Formula & Case & Theory & Remark & Result \\
\hline
gaseous Ta(NtBu)F3 & name: (tert-butylimido)trifluorotantalum & G0W0@ωB97X-D3(BJ)//ωB97X-D3(BJ) & not checked against measurements & BE of occupied level 13 (levels counted from the highest, degeneracies grouped) 22.6 eV; BE of occupied level 14 (levels counted from the highest, degeneracies grouped) 23.2 eV; BE of occupied level 15 (levels counted from the highest, degeneracies grouped) 27.0 eV; BE of occupied level 16 (levels counted from the highest, degeneracies grouped) 36.1 eV \\
gaseous RhFCl & name: chlorofluororhodium & G0W0@ωB97X-D3(BJ)//ωB97X-D3(BJ) & not checked against measurements & BE of occupied level 13 (levels counted from the highest, degeneracies grouped) 35.0 eV; BE of occupied level 14 (levels counted from the highest, degeneracies grouped) 35.8 eV \\
gaseous ScH(NMe2)2 & name: bis(dimethylamido)hydridoscandium & G0W0@ωB97X-D3(BJ)//ωB97X-D3(BJ) & not checked against measurements & BE of occupied level 13 (levels counted from the highest, degeneracies grouped) 22.7 eV; BE of occupied level 14 (levels counted from the highest, degeneracies grouped) 27.0 eV; BE of occupied level 15 (levels counted from the highest, degeneracies grouped) 37.9 eV \\
gaseous Re(OH)4 & name: tetrahydroxorhenium & G0W0@ωB97X-D3(BJ)//ωB97X-D3(BJ) & not checked against measurements & BE of occupied level 13 (levels counted from the highest, degeneracies grouped) 17.7 eV; BE of occupied level 14 (levels counted from the highest, degeneracies grouped) 18.6 eV; BE of occupied level 15 (levels counted from the highest, degeneracies grouped) 30.7 eV; BE of occupied level 16 (levels counted from the highest, degeneracies grouped) 31.3 eV \\
gaseous RhCp(PF3) & name: (cyclopentadienyl)(trifluorophosphine)rhodium & G0W0@ωB97X-D3(BJ)//ωB97X-D3(BJ) & not checked against measurements; a ground state's spin is unsure & BE of occupied level 13 (levels counted from the highest, degeneracies grouped) 16.8 eV; BE of occupied level 14 (levels counted from the highest, degeneracies grouped) 17.9 eV; BE of occupied level 15 (levels counted from the highest, degeneracies grouped) 18.0 eV; BE of occupied level 16 (levels counted from the highest, degeneracies grouped) 18.4 eV; BE of occupied level 17 (levels counted from the highest, degeneracies grouped) 18.7 eV; BE of occupied level 18 (levels counted from the highest, degeneracies grouped) 21.9 eV \\
gaseous TaF4(NHMe) & name: tetrafluoro(methylamido)tantalum & G0W0@ωB97X-D3(BJ)//ωB97X-D3(BJ) & not checked against measurements & BE of occupied level 13 (levels counted from the highest, degeneracies grouped) 22.6 eV; BE of occupied level 14 (levels counted from the highest, degeneracies grouped) 28.0 eV; BE of occupied level 15 (levels counted from the highest, degeneracies grouped) 36.0 eV; BE of occupied level 16 (levels counted from the highest, degeneracies grouped) 36.7 eV \\
gaseous Hf(SiMe3)(OMe)3 & name: trimethoxo(trimethylsilyl)hafnium & G0W0@ωB97X-D3(BJ)//ωB97X-D3(BJ) & not checked against measurements & BE of occupied level 13 (levels counted from the highest, degeneracies grouped) 21.4 eV; BE of occupied level 14 (levels counted from the highest, degeneracies grouped) 21.9 eV; BE of occupied level 15 (levels counted from the highest, degeneracies grouped) 22.3 eV; BE of occupied level 16 (levels counted from the highest, degeneracies grouped) 30.1 eV \\
gaseous (SiMe2OMe)2O & name: 1,3-dimethoxytetramethyldisiloxane & G0W0@ωB97X-D3(BJ)//ωB97X-D3(BJ) & - & BE of occupied level 13 (levels counted from the highest, degeneracies grouped) 14.4 eV; BE of occupied level 14 (levels counted from the highest, degeneracies grouped) 14.6 eV; BE of occupied level 15 (levels counted from the highest, degeneracies grouped) 15.1 eV; BE of occupied level 16 (levels counted from the highest, degeneracies grouped) 15.5 eV; BE of occupied level 17 (levels counted from the highest, degeneracies grouped) 15.9 eV; BE of occupied level 18 (levels counted from the highest, degeneracies grouped) 16.3 eV \\